gas-phase reaction Hf(SiH3)4 → Hf(SiH3)3 + SiH3 by a collision-limit estimate on ωB97M(2)//PBE0-D3(BJ) (remark: not checked against measurements) → log10 of an upper bound on the high-pressure rate constant in s⁻¹ at 200 °C -9.7, log10 of an upper bound on the high-pressure rate constant in s⁻¹ at 300 °C -4.9, log10 of an upper bound on the high-pressure rate constant in s⁻¹ at 400 °C -1.5
Σ5 (310)[001] symmetric tilt grain boundary in CsCl-type NiAl containing interstitial N, solute concentration at the boundary of 1 atom/0.78 nm² by DFT (r2SCAN) (remark: not checked against measurements) → lowest segregation energy relative to an interstitial site in bulk NiAl (negative = favored) -1.37 eV
amorphous form of InGaZnO4, In atom (bonded to 6 O; 2.59 Å from the defect) at interstitial H (charge +1; as a hydroxyl; nearest metals Zn at 2.2 Å, In at 2.5 Å, In at 2.6 Å, Ga at 2.6 Å and In at 2.7 Å) by HSE06 on r²SCAN geometries (remark: such values missed their lab check, which had only other elements; a learned potential made the glass) → indium-115 quadrupolar coupling C_Q -160 MHz
gas-phase reaction P(NMe2)3 → PH(NMe2)2 + MeN=CH2 by transition-state theory on CCSD(T)//PBE0-D3(BJ) (remark: not checked against measurements) → log10 of the first-order rate coefficient at the high-pressure limit, in s⁻¹, at 200 °C -16.1, log10 of the first-order rate coefficient at the high-pressure limit, in s⁻¹, at 300 °C -10.8, log10 of the first-order rate coefficient at the high-pressure limit, in s⁻¹, at 400 °C -7.2
SiMe3(NHSiMe3) adsorbed on AlN(0001), with NH2 on three in four of the top Al atoms and NH3 on the rest, coverage 1.00 per nm², intact by r²SCAN+rVV10 (remark: the slab has an unscreened polarization field) → nearest nonbonded approach of adsorbate H to surface N 2.56 Å
alpha-quartz SiO2, chromium-on-silicon substitution (Cr_Si), charge -1, spin 3/2, about C2 symmetry, nucleus: Cr with 4 O at 1.83 to 1.85 Å, part of the defect and with the most spin by DD-PBE0 on HSE06 geometries → atomic spin population (Voronoi partitioning) 2.781 electrons
amorphous In-Ga-Zn-O (In:Ga:Zn = 2:1:2), Zn atom (neighbours O at 1.88, 1.92, 2.02 and 2.08 Å; H at 1.74 Å; nearest metal Zn at 2.71 Å; 1.74 Å from the defect) at interstitial H (charge 0; as H on metal; nearest metals Zn at 1.7 Å, Zn at 2.0 Å, In at 3.1 Å, Ga at 3.1 Å and Zn at 3.3 Å) by DFT (r2SCAN) (remark: a learned potential made the glass; the structure isn't a minimum in HSE06; this form is never the stable one in HSE06) → s-channel spin population in the atom's projector augmented-wave sphere -0.012 electrons, p-projected spin density integrated over the atomic PAW sphere -0.004 electrons, spin-up minus spin-down d occupation in the atom's PAW sphere 0.094 electrons
Si, substitutional boron paired with substitutional zinc (B_Si–Zn_Si), lowest-energy configuration for each charge state by DFT (r2SCAN) (remark: the pair may not be bound) → relaxation volume of the defect with charge -2, electron chemical potential at the VBM -13.9 Å^3, relaxation volume ΔV_rel of the -2 charge state, Fermi energy at the conduction band edge -8.3 Å^3, formation energy shift per percent of tensile biaxial (001) strain, q = -2, at EF = EV 107 meV/%, dE_f/dε for uniaxial stress ∥ [110] (ε > 0 in tension, q = -2, EF = E_VBM, min. over orientations) 34 meV/%, maximum strain derivative of the defect formation energy over orientations, uniaxial tension along [110], charge state -2, Fermi level at the VBM 66 meV/%
bcc Mg, (001) single crystal, in-plane transport perpendicular to [100], fully diffuse surface scattering (p = 0) by r²SCAN + a Boltzmann size-effect model (remark: not checked against measurements; the phonons aren't converged; the lattice has imaginary phonons at 295 K in one or more functionals) → ρ(295 K) of a square wire, w = h = 5 nm 21.6 μΩ-cm, ρ(295 K) of a square wire, w = h = 10 nm 14.4 μΩ-cm, ρ(295 K) of a square wire, w = h = 20 nm 10.4 μΩ-cm
clean monoclinic WO3(001), ordered monolayer of the phosphonic acid C10H6F17O3P (R-PO(OH)2 → RPO3H* + H*, R = 1H,1H,2H,2H-perfluorodecyl, H* on a surface anion), areal density 1.84 nm⁻², 1-molecule supercell by r²SCAN+rVV10 on rev-vdW-DF2 geometries (remark: this kind of calculation missed its lab check; such changes were mostly too negative; protons moved, so the layer isn't quite the equation's product) → work function shift ΔΦ on coating (vacuum-level step, excluding band bending) -0.63 eV
anatase-phase TiO2 with 2 Ti replaced by V and 2 O replaced by N in a cell of 8 formula units, most stable configuration found, fully relaxed cell, P21 symmetry, ideal anatase axes with a ≤ b by DFT-PBEsol (remark: not checked against measurements) → cell length a 3.792 Å, lattice constant b 3.792 Å, c-axis lattice constant 9.359 Å, V/Z 33.64 Å^3, largest cell-angle deviation Δθ_max from 90° 0.2 degrees
HCHO* → HCO* + H* on Mo(111) by harmonic transition-state theory on RPBE//rev-vdW-DF2 → log10 of the forward rate constant in s⁻¹ at 200 °C 8.6, log10 of the forward rate constant in s⁻¹ at 300 °C 9.5, log10 of the forward rate constant in s⁻¹ at 400 °C 10.1, log10 of the reverse rate constant in s⁻¹ at 300 °C, per site at unit coverages 8.1, reactive sticking coefficient at 300 °C (log10) 0.0